Au3In2Bi2 in C2/m, (001) surface, 5.7 Å film by r2SCAN meta-GGA → work function Φ 4.0 eV
tetragonal YHf4Ru5(101) in P4/mmm, film thickness 12.7 Å by r2SCAN+SOC → work function Φ 3.6 eV